Simulation summary

When SrZn2Sb2 (space group Pnma) (temperature: 300, carriers: electrons, doping: 19) is calculated with phonons at Γ and the response to a field (r²SCAN+rVV10), the static permittivity entered in the AMSET transport calculation is 25.6 and the effective energy of the polar optical phonons is 16 meV. We ran r2SCAN on Mg₂Ni₉Ga₈ (space group R3̄m) and found that its calculated band gap is 0.00 eV. We ran Boltzmann equation in PET-MAD, on a structure that the potential relaxed and DFT didn't on AgAlSi₂As₄ (space group I4̄) (temperature: 300) and found that its MLIP-BTE fraction of phonon thermal conductivity arising from intermode tunneling at 300 K is 1.36 %, its MLIP-BTE ratio of four-phonon to total scattering for heat-conducting modes at T = 300 K is 12.9 %, its mean free path above which phonons carry half of the heat at 300 K (Boltzmann transport, machine-learned potential) is 86.3 nm, its 300 K lattice thermal conductivity (LTC) along a from the Peierls–Boltzmann equation using a machine-learned potential is 8.15 W/m-K, its phononic thermal conductivity κph parallel to the crystallographic b axis at 300 K from the BTE with a machine learning potential (MLP) is 8.15 W/m-K and its lattice thermal conductivity along [001] at 300 K obtained by solving the BTE with MLIP force constants is 5.90 W/m-K. When KSrNbWO₆ (space group Pmmm) is calculated with r2SCAN, the ΔR between polarizations at 633 nm is 13 points. We ran r2SCAN on CaAsPO₆ (space group P6̄c2) (temperature: 300) and found that its largest eigenvalue of κ_lat (r2SCAN, phonon BTE, T = 300 K) is 25.93 W/m-K, its r2SCAN-BTE orientationally averaged lattice thermal conductivity at 300 K in the isotopically pure limit is 20.60 W/m-K, its relative weight of four-phonon processes in the scattering of heat-conducting phonons at 300 K (r2SCAN Boltzmann transport) is 2.3 %, its mean free path above which phonons carry half of the heat at 300 K (Boltzmann transport, r²SCAN) is 55.8 nm, its lattice thermal conductivity along the a axis at 300 K from the Boltzmann transport equation with r2SCAN is 25.93 W/m-K and its b-axis lattice thermal conductivity at 300 K from the Boltzmann transport equation with r2SCAN is 25.93 W/m-K. When Pt₂HfO₆ (space group Pmn2₁) is calculated with Boltzmann equation in r²SCAN, the r2SCAN BTE coherent share of κ_lat at 300 K is 1.30 %, the ratio of κL in the most conductive direction to that in the least conductive at 300 K (Boltzmann transport, r²SCAN) is 2.65, the minimum principal component of κph(300 K) from the BTE at the r²SCAN level is 17.16 W/m-K, the average frequency-normalised phonon linewidth at 300 K (Boltzmann transport, r2SCAN) is 0.79 % and the direction-averaged lattice contribution to the thermal conductivity at 300 K from Boltzmann transport theory at the r2SCAN level is 27.99 W/m-K. When MgAl₂SiP₄ (space group I4̄) (temperature: 300) is calculated with HSE06, the HSE06 BTE lattice thermal conductivity κL in the best-conducting direction at 300 K is 46.19 W/m-K, the HSE06-BTE average κ_lat at 300 K with no isotope scattering is 45.08 W/m-K, the Γ_4ph/Γ_total of heat-carrying modes (300 K, BTE, HSE06) is 6.8 %, the thermal-conductivity-weighted median phonon mean free path at 300 K from HSE06 BTE calculations is 241.5 nm, the phonon thermal conductivity along a at 300 K from the BTE with HSE06 force constants is 46.19 W/m-K and the BTE-calculated LTC along the b axis at 300 K using HSE06 is 46.19 W/m-K. When Sr₄Cu₂O₇ (space group C2/m) is calculated with r²SCAN+U, the heat of formation is -2.19 eV atom⁻¹. When Mg2ZnBN3 (space group P63/mmc) is calculated with HSE06 with spin-orbit coupling where it matters, at 300 K, the hole density-of-states effective mass (HSE06) is 1.95 m_0. When ZnCN₂ (space group R3̄m) (temperature: 300) is calculated with Boltzmann equation in the hybrid HSE06, the mean relative phonon linewidth at 300 K (BTE, HSE06) is 8.32 %. When Sb2S5 (space group P21/c) is calculated with r²SCAN+rVV10, the ρ is 3.83 g/cm³, the ΔE vs. competing phases is 46 meV atom⁻¹ and the E_coh is 3.18 eV atom⁻¹. As measured, Sb2S5 (amorphous) has a density of 4.12 g/cm³. We ran rev-vdW-DF2 on Mg₂Ir (space group I4/mmm) and found that its heat of formation is -0.30 eV atom⁻¹. When the (0001) face of Al₂Ti₆N₉H₂ (space group P3̄m1) is calculated with r2SCAN, the vacuum work function is 1.52 eV. We ran r2SCAN on Zn₃Be₂S₅ (space group Cm) and found that its G is 46 GPa and its elastic modulus (E) is 116 GPa. When Hf₂TiPt₃Zn₃ (space group P6₃/mmc) is calculated with r2SCAN (remark: the magnetic order is undecided), the maximum atomic magnetic moment μ_max is 0.69 μB, the magnetisation μ0M is 0.00 T, the magnitude of the spin polarisation of the Fermi-level density of states is 0.00 % and the E(lowest non-FM order) − E(FM) is -2 meV per magnetic atom. We ran r2SCAN on ordered Mg₀.₅Cd₀.₅O (space group R3̄m) and found that its heat of formation is -2.06 eV atom⁻¹. We ran r²SCAN+rVV10 on SbSe (space group Pbcm) and found that its total magnetic moment per atom is 0.00 Bohr magnetons per atom. We ran r²SCAN+rVV10 on the (310) face of Tl₂MgSnTe₄ (space group I4̄2m) and found that its surface energy γ is 0.32 J/m^2. When Ti3B2C2 (space group R-3m) is calculated with PBEsol, the volume per atom is 9.3 Å^3/atom. We ran r²SCAN+rVV10 on HfBeAs2 (space group P3m1) and found that its heat of formation is -0.63 eV atom⁻¹. When TeSe5 (space group P1) is calculated with r²SCAN+rVV10, the ρ is 5.10 g/cm³, the ΔE vs. competing phases is 29 meV atom⁻¹ and the E_coh is 2.65 eV atom⁻¹. When Mg11NiO12 (space group P4/mmm) is calculated with r²SCAN+U (remark: without scattering by spins), the BTE-calculated LTC along the a axis at 300 K using r2SCAN+U is 37.57 W/m-K, the lattice thermal conductivity along the b axis at 300 K (BTE, r2SCAN+U) is 37.57 W/m-K, the c-axis lattice thermal conductivity at 300 K from the Boltzmann transport equation with r2SCAN+U is 31.32 W/m-K, the r2SCAN+U Boltzmann-transport lattice thermal conductivity κl along the highest-κ direction at 300 K is 37.57 W/m-K and the average lattice thermal conductivity of the isotopically pure crystal at 300 K (BTE, r2SCAN+U) is 37.35 W/m-K. We ran r²SCAN+rVV10 on CaCu₃Se₃ (space group P6₃/mmc) and found that its ρ is 5.62 g/cm³, its ΔE vs. competing phases is 62 meV atom⁻¹, its E_coh is 3.97 eV atom⁻¹ and its electronic density of states at the Fermi level N(EF) is 0.39 per eV per atom. When K2NaAgAl4S8 (space group P21/c) is calculated with r²SCAN+rVV10, the G is 19 GPa and the elastic modulus (E) is 49 GPa.